compound  symmetry  case  functional  result
monoclinic In2Al3As5  C2  biaxially strained by +2% in the (001) plane, cell otherwise fixed  PBE+D3(BJ)  electron effective mass m* 0.04 m₀
monoclinic MgZnW2O8  P2  at 4 GPa  B3LYP  calculated bandgap 4.71 eV